First-principles data

## ordered Hf₀.₅Zr₀.₅O₂ in Pc, aluminum-hydrogen pair (Al(Zr)–Hᵢ), polar orthorhombic phase, Hf and Zr in alternate (001) planes, charge +1, spin 1/2, about C1 symmetry, nucleus: Zr with 7 O at 2.04 to 2.25 Å, 2.04 Å from the atom with the most spin
HSE06 results
remark: a lower, rearranged state exists; the isotropic part lacks core polarization
axial ⁹¹Zr hyperfine coupling b (A∥ = a + 2b): 0.65 MHz

## monoclinic ZrO₂, niobium-vacancy pair (NbZr–VO), charge 0, spin 1/2, on the O site with 4 Zr at a mean 2.21 Å, about C1 symmetry, nucleus: Zr with 7 O at 2.05 to 2.28 Å, 3.41 Å from the atom with the most spin
DD-PBE0 on HSE06 geometries results
remark: hardly checked against measurements for such a metal; the isotropic part lacks core polarization
axial ⁹¹Zr hyperfine coupling b (A∥ = a + 2b): -0.42 MHz